Simulation summary

| crystal | space group | expt. | theory | result |
|---|---|---|---|---|
| Na₆LiF₇ | R3̄ | - | PBE | formation energy per atom -2.72 eV atom⁻¹ |
| Pb₂TiVO₆ | I4mm | - | r2SCAN | volume per atom 13.4 A^3/atom |
| MgCrSi2 | P4/mmm | - | r2SCAN | magnetization M 0.00 μ_B/atom |
| AlB2 | P6/mmm | Young's modulus 500 GPa (platelet) | PBE | rigidity modulus 115 GPa; Young's modulus (Y) 286 GPa |
| ordered Hg₀.₈Cd₀.₂O | C2 | - | r²SCAN+rVV10 | ρ_calc 10.46 g/cm³; decomposition energy ΔE_d (compound minus competing phases) 24 meV per atom; cohesive energy E_c 2.46 eV atom⁻¹ |
| NaAg4 | P21/m | - | r2SCAN | volume per atom 21.4 A^3/atom |
| Ca2Pb | Fm-3m | - | r2SCAN | ρ_calc 4.37 g/cm³; decomposition energy ΔE_d (compound minus competing phases) 16 meV per atom; cohesive energy E_c 3.03 eV atom⁻¹ |
| CaNiSi2O6 | C2/c | - | r2SCAN | magnetization M 0.00 μ_B/atom |
| CaFe₁₁O₁₆ | Cm | - | r²SCAN+U | largest local moment 4.00 μB; volume magnetization μ_0M 0.00 T; magnetic energy difference ΔE = E_other − E_FM (lowest-energy other order) -65 meV per magnetic atom |
| U2Mn3FeGe4 | C2/m | - | r2SCAN | largest local moment 3.65 μB; volume magnetization μ_0M 0.53 T; absolute value of the spin polarization at E_F 49 %; magnetic energy difference ΔE = E_other − E_FM (lowest-energy other order) -54 meV per magnetic atom |
| SiB5C | C2/m | - | PBE | rigidity modulus 169 GPa; Young's modulus (Y) 391 GPa |
| Mg3BN3 | P63/mmc | - | derived from the RPA on formation and cohesion (on PBEsol's orbitals) | formation energy per nitrogen atom in the random phase approximation -2.28 eV |